DFT results

compound & case & theory & remark & initial-state Zn 1s binding-energy shift (relative to its element's mean in the defect-free film) [eV] & initial-state Zn 1s binding-energy shift (relative to the same atom without the defect) [eV] \\
\hline
amorphous phase of In-Ga-Zn-O with 2:1:3 cation stoichiometry & Zn atom (bonded to 4 O; 3.93 Å from the defect) at an O vacancy (charge +2; the missing O was bonded to 2 In and 2 Zn; nearest metals Zn at 2.1 Å, In at 2.3 Å, In at 2.3 Å, Zn at 2.4 Å and Zn at 3.5 Å) & r²SCAN & not checked against measurements; a learned potential made the glass; without the cell's charged background, about 0.2 eV higher per unit of positive charge; with the core hole its sign may differ & -0.14 & -0.12 \\
InGaZnO4 in the amorphous state & Zn atom (bonded to 4 O; to 5 O without the defect; 2.36 Å from the defect) at an O vacancy (charge +2; the missing O was bonded to 1 In and 2 Zn; nearest metals Zn at 2.0 Å, In at 2.2 Å, Zn at 2.4 Å, Ga at 2.7 Å and Ga at 2.7 Å) & r²SCAN & not checked against measurements; a learned potential made the glass; without the cell's charged background, about 0.2 eV higher per unit of positive charge; with the core hole its sign may differ & 0.28 & 0.32 \\
amorphous Ga-Zn oxide (Ga:Zn = 1:5) & Zn atom (bonded to 4 O; 2.69 Å from the defect) at an O vacancy holding one H (charge +1; as H on metal; the missing O was bonded to 5 Zn; nearest metals Zn at 1.9 Å, Zn at 2.3 Å, Zn at 2.3 Å, Zn at 2.4 Å and Zn at 2.7 Å) & r²SCAN & not checked against measurements; a learned potential made the glass; without the cell's charged background, about 0.2 eV higher per unit of positive charge; with the core hole its sign may differ & 0.72 & 0.31 \\
amorphous Ga-Zn oxide (Ga:Zn = 1:2) & Zn atom (bonded to 3 O and 1 H; to 4 O without the defect; 1.69 Å from the defect) at an O vacancy holding two H (charge +2; as one H on metal and a hydroxyl; the missing O was bonded to 4 Zn; nearest metals Zn at 1.8 Å, Zn at 1.9 Å, Zn at 2.1 Å, Zn at 2.4 Å and Zn at 3.4 Å) & r²SCAN & not checked against measurements; a learned potential made the glass; without the cell's charged background, about 0.2 eV higher per unit of positive charge; with the core hole its sign may differ & 0.49 & 0.58 \\
amorphous In-Ga-Zn oxide (In:Ga:Zn = 1:2:1) & Zn atom (bonded to 4 O; 3.12 Å from the defect) at an O vacancy holding two H (charge +2; as one H on metal and a hydroxyl; the missing O was bonded to 2 Ga and 1 Zn; nearest metals Ga at 1.7 Å, Zn at 2.1 Å, Ga at 2.9 Å, Ga at 3.1 Å and Zn at 3.3 Å) & r²SCAN & not checked against measurements; a learned potential made the glass; includes a lasting rearrangement of the glass; without the cell's charged background, about 0.2 eV higher per unit of positive charge; with the core hole its sign may differ & 0.17 & 0.24 \\
amorphous phase of In-Ga-Zn-O with 1:3:6 cation stoichiometry & Zn atom (bonded to 4 O; 2.53 Å from the defect) at an O vacancy holding two H (charge +2; as one H on metal and a hydroxyl; the missing O was bonded to 1 Ga and 3 Zn; nearest metals Ga at 1.6 Å, Zn at 2.1 Å, Zn at 2.1 Å, Zn at 2.6 Å and In at 3.4 Å) & r²SCAN & not checked against measurements; a learned potential made the glass; without the cell's charged background, about 0.2 eV higher per unit of positive charge; with the core hole its sign may differ & 0.30 & 0.53 \\
indium zinc oxide (amorphous, 1 In per 3 Zn) & Zn atom (bonded to 4 O; 2.72 Å from the defect) at interstitial H (charge -1; as a hydroxyl; nearest metals In at 2.5 Å, Zn at 2.5 Å, Zn at 2.6 Å, Zn at 2.6 Å and Zn at 2.7 Å) & r²SCAN & not checked against measurements; a learned potential made the glass; it may ionize in a larger cell; metals trap two of the electrons, and in HSE06 such forms are almost never as stable as charge +1; includes a lasting rearrangement of the glass; without the cell's charged background, about 0.2 eV higher per unit of positive charge; with the core hole its sign may differ & -0.04 & 0.09 \\
indium zinc oxide (amorphous, 1 In per 5 Zn) & Zn atom (bonded to 5 O; to 4 O without the defect; 3.83 Å from the defect) at an O vacancy (charge +2; the missing O was bonded to 2 In and 2 Zn; nearest metals Zn at 2.3 Å, Zn at 2.4 Å, In at 2.4 Å, In at 2.7 Å and Zn at 2.9 Å) & r²SCAN & not checked against measurements; a learned potential made the glass; without the cell's charged background, about 0.2 eV higher per unit of positive charge; with the core hole its sign may differ & -0.11 & -0.21 \\